Calculated properties

1. Sr2SiF8(001) slab (space group C2/m), slab thickness = 13.1 Å: PET-MAD-S 1.6 (machine-learned potential) surface energy 0.6 J/m²